Calculated properties

When a SrMg$_{2}$Rh(001) slab (space group Cmcm) (4.0 Å thick film) is calculated with HSE06, the calculated band-gap energy is 0.0 eV.

We ran HSE06 on CaZnGe$_{2}$N$_{4}$ (space group I$\bar{4}$) and found that its calculated band-gap energy is 3.1 eV.